Task: estimate the DFT-r2SCAN result for an O atom (bonded to 1 Ga and 1 Zn; to 1 In, 1 Ga and 1 Zn without the defect; 1.43 Å from the defect) at interstitial H (charge -1; as a hydroxyl; nearest metals Zn at 2.4 Å, Ga at 2.5 Å, In at 2.6 Å, Zn at 2.7 Å and Zn at 2.7 Å) in amorphous In-Ga-Zn oxide (In:Ga:Zn = 1:4:1) (remark: such values missed their lab check; a learned potential made the glass; it may ionize in a larger cell; metals trap two of the electrons, and in HSE06 such forms are almost never as stable as charge +1).
Answer: quadrupole coupling C_Q of ¹⁷O -5.98 MHz and field-gradient asymmetry η 0.39

Task: estimate the transition-state theory with Eckart tunneling on PW6B95-D3(BJ)//ωB97X-D3(BJ) result for the gas-phase ligand exchange MoH2(EtCp)2 + SiH2Cl2 → MoH(EtCp)2Cl + SiH3Cl (remark: not checked against measurements).
Answer: log10 of the rate constant in cm³ molecule⁻¹ s⁻¹ (100 °C, high-pressure limit) -30.7, log10 of the rate constant in cm³ molecule⁻¹ s⁻¹ (200 °C, high-pressure limit) -27.6, log10 of the rate constant in cm³ molecule⁻¹ s⁻¹ (300 °C, high-pressure limit) -25.5 and log10 of the rate constant in cm³ molecule⁻¹ s⁻¹ (400 °C, high-pressure limit) -24.0

Q: What does G0W0@ωB97X-D3(BJ)//ωB97X-D3(BJ) give for gaseous InH2(OEt) (name: ethoxodihydridoindium) (remark: not checked against measurements)?
A: The binding energy of occupied level 2 (counted from the highest, with levels of like energy grouped) is 11.2 eV, the binding energy of occupied level 3 (counted from the highest, with levels of like energy grouped) is 12.8 eV, the binding energy of occupied level 4 (counted from the highest, with levels of like energy grouped) is 13.1 eV, the binding energy of occupied level 5 (counted from the highest, with levels of like energy grouped) is 13.6 eV, the binding energy of occupied level 6 (counted from the highest, with levels of like energy grouped) is 14.4 eV and the binding energy of occupied level 7 (counted from the highest, with levels of like energy grouped) is 15.3 eV.

Q: What does r²SCAN+rVV10 give for Zr(NMe2)4 adsorbed on Si(100)-(2×1), with one NH2 and one H on each dimer, and every NH2 on the same side of the row (coverage 0.85 per nm², intact)?
A: The deformation energy of the surface is 0.21 eV, the deformation energy of the adsorbate is 0.49 eV, the interaction energy of the deformed adsorbate and surface is -1.62 eV and the nonlocal dispersion term of the adsorption energy is -0.62 eV.